bare Cu(111), ordered monolayer of the thiol C11H24OS (R-SH → RS* + ½ H2, R = 11-hydroxyundecyl), 3.64 molecules per nm², 1 per cell by r2SCAN+rVV10 on rev-vdW-DF2 geometries (remark: not checked against measurements) → work function Φ of the uncoated substrate 4.95 eV